First-principles data

Within r2SCAN+rVV10, the reaction O-H* + ZrCp(NMe2)3 → O-Zr(C5H5)(NMe2)2* + HNMe2 (first ligand exchange) on OH-covered a-HfO2 with 6.7 OH nm⁻² (in-plane supercell area 1.19 nm²) (remark: this method missed its lab check on barriers; a barrierless path may exist; one patch of a glass that a learned potential made; other bonds change too) is found to have a reverse barrier from the adsorbed products of 0.58 eV and an overall reaction barrier, maximum energy rise from any state to a subsequent state, including product desorption of 0.63 eV. The reaction O-Sn(NMe2)3* → O-Sn(NMe2)(NMeCH2)* + HNMe2 (hydrogen transfer between ligands; following O-H* + Sn(NMe2)4 → O-Sn(NMe2)3* + HNMe2; the grafted Sn is bonded to one O of the surface) on α-cristobalite SiO2(101) with 4.9 Q3 silanols (single Si-OH) per nm² (in-plane supercell area 1.63 nm²) was studied in rev-vdW-DF2//r2SCAN+rVV10 (remark: not checked against measurements; a lower path may exist; other bonds change too), where its reverse barrier from the adsorbed products equals 2.15 eV. Within HISS, a regular C-C bond near the interface of SiO2 on the polar faces of 4H-SiC (model 4) (1.1 Å into the 4H-SiC from interface 1, the Si face, (0001), of 4H-SiC against SiO2, total charge +1, reaction: among the atoms of C-H-C, a step that breaks C-H and forms C-C and O-H) (remark: one path at one site in one model; a more direct path may be much lower; the products have a lower arrangement; not checked against measurements) is found to have a barrier height for the reverse reaction of 1.54 eV. an unsaturated bond on a Si atom bonded to three other Si atoms, close to the interface of Al2O3 on Si(001) (0.9 Å into the Si from interface 1, the upper (001) face of Si against Al2O3, total charge 0, reaction: Si• + H2O → Si-OH + H) was studied in LC-ωPBE (remark: one path at one site in one model; the bonds that change differ from those named; the released atom ends up bonded, not free; not checked against measurements), where its barrier height for the reverse reaction equals 2.29 eV. V_O near the a-Al2O3/a-InGa3Zn2O8 interface (1.1 Å into the amorphous InGa3Zn2O8 from interface 1, total charge +2, reaction: H in the O vacancy + H on a nearby anion → the vacancy + H2) was studied in HISS (remark: one path at one site in one model; not checked against measurements), where its barrier height for the reverse reaction equals 0.65 eV. Within RPBE, dangling bond on a silicon atom with two Si and one O nearest neighbors, in the vicinity of the HfO2/Si(001) interface (0.6 Å into the Si from interface 2, the lower (001) face of Si against HfO2, total charge 0, reaction: Si-H + H′2 → Si-H′ + HH′) (remark: one path at one site in one model; the products have a lower arrangement; the same calculation in HSE06 missed its lab check) is found to have a barrier height for the reverse reaction of 1.17 eV. Within HISS, a near-interface N dangling bond back-bonded to two Ga and one Al for Si3N4 on polar Al0.25Ga0.75N faces (1.0 Å into the Al0.25Ga0.75N from interface 2, the N face, (000-1), of Al0.25Ga0.75N against Si3N4, total charge 0, reaction: N• + H2 → N-H + H) (remark: one path at one site in one model; the dangling bond's spin starts on another atom; the bonds that change differ from those named; the released atom ends up bonded, not free; an end point may not be fully relaxed; more than one step, with one saddle converged; the path dips below its end; not checked against measurements) is found to have a barrier height for the reverse reaction of 0.67 eV. Within r2SCAN, a threefold-coordinated Si atom bonded to two O and one Si near the interface of SiO2 on Si0.75Ge0.25(110) strained to the in-plane lattice constant of Si (1.4 Å into the amorphous SiO2 from interface 1, total charge -1, reaction: Si-H + H in a bond of the channel → bare Si + H2) (remark: one path at one site in one model; the bonds that change differ from those named; the products have a lower arrangement; the same calculation in HSE06 missed its lab check) is found to have a barrier height for the reverse reaction of 0.63 eV and a ΔE = E_final − E_initial of 1.45 eV. The etch step *Ti + *OH + HF(g) + NH3(g) → *Ti-F + H2O(g) + NH3(g) (HF turning OH into H2O, with NH3 as the proton's relay) on hydroxylated anatase TiO2(001), with 4.7 terminal OH per nm² (1.28 nm² cell) was studied in HSE06-D3(BJ)//r2SCAN+rVV10 (remark: not checked against measurements; a barrierless path may exist; a higher saddle may lie on the way; the product is barely a minimum; the saddle covers only a later part of the step; the saddle covers only part of the step), where its reverse barrier from the adsorbed products equals 0.04 eV. Within RPBE, an Si2N• center near the Si3N4/Si(001) interface (4.1 Å into the amorphous Si3N4 from interface 2, total charge 0, reaction: N• + H2 → N-H + H) (remark: one path at one site in one model; the H2 is bound to the site; the released atom ends up bonded, not free; a doubtful saddle; no saddle lies above both ends; a carrier stays in the bands, so the reacting atoms have another charge; not checked against measurements) is found to have a barrier height for the reverse reaction of 0.82 eV. Within RPBE//r2SCAN+rVV10, the etch step (*Si)SnF3 + HF(g) → *SiH + SnF4(g) (HF breaking the last Sn-Si back bond; once the site has reacted with 2 F2; Sn in place of the reacting Si atom) on F/Si(100)-(2×1) with F-Si-Si-F dimers (A_cell = 1.18 nm²) (remark: r2SCAN+rVV10 missed its lab check on barriers; may include the relief of strain in an etched pit) is found to have a reverse barrier from the adsorbed products of 1.04 eV. The reaction BH2* → BH* + H* (decomposition of an adsorbed fragment; the group's H moves to a surface C atom that is two bonds from its site) at two neighbouring atoms of a step's edge (C-BH2 and bare C) on otherwise H-covered 4H-SiC(0001) with bilayer steps (2.62 nm² cell) was studied in RPBE//r2SCAN+rVV10 (remark: r2SCAN+rVV10 missed its lab check on barriers; other bonds change too), where its activation energy for the back reaction equals 1.42 eV. Within RPBE, a three-Ga-backed N dangling-bond trap near the Al2SiO5-on-GaN(0001) interface (1.1 Å into the GaN from interface 2, the N face, (000-1), of GaN against Al2SiO5, total charge 0, reaction: N• + H2 → N-H + H) (remark: one path at one site in one model; a doubtful saddle; no saddle lies above both ends; the released atom ends up bonded, not free; not checked against measurements) is found to have a barrier height for the reverse reaction of 0.69 eV. Within RPBE//r2SCAN+rVV10, the reaction PH3(g) → PH2* + H* (dissociative adsorption) at the two atoms of one dimer (bare As and bare As) on c(4×4)β reconstruction of clean GaAs(001) (middle dimer in its block, cell area 1.28 nm²) (remark: r2SCAN+rVV10 missed its lab check on barriers; other bonds change too) is found to have an activation energy for the back reaction of 0.59 eV. Within r2SCAN, V_O near the a-Al2O3/a-InGaZnO4 interface (2.0 Å into the amorphous Al2O3 from interface 1, total charge +1, reaction: H in the O vacancy → the vacancy + H on a nearby anion) (remark: one path at one site in one model; the products have a lower arrangement; not checked against measurements) is found to have a barrier height for the reverse reaction of 0.87 eV and a ΔE = E_final − E_initial of 1.41 eV. The etch step (*N)2(*NH)Si(NH2) + HF(g) + HF(g) → (*N)2(*NH)SiF + HF(g) + NH3(g) (HF replacing NH2, with a second HF as the proton's relay) on β-Si3N4(0001) passivated by 6.0 NH2 and 6.0 NH per nm² (1.50 nm² slab cell) was studied in RPBE//r2SCAN+rVV10 (remark: r2SCAN+rVV10 missed its lab check on barriers; a higher saddle may lie on the way; the saddle covers only a later part of the step; the saddle covers only part of the step), where its reverse barrier from the adsorbed products equals 1.70 eV.